Calculated properties

Compound; Case; Functional; Remark; Spin magnetic moment within the atom-centered spheres of the OH at 62.18 fs into the trajectory [μ_B]; Spin magnetic moment within the atom-centered spheres of the OH at 76.51 fs into the trajectory [μ_B]
initially bare amorphous HfO2, then modified (added HF: 2.5 per nm²); recoil ejection of OH from the surface, kick along the outward normal to the group OH as a whole, which has 3 O-Hf bonds to the surface and whose O lies 1.76 Å below the highest atom, 1.19 nm² cell at 0 K, one trajectory after a recoil of 8.592 eV; r2SCAN molecular dynamics; a learned potential made the glass; 0.50; 0.50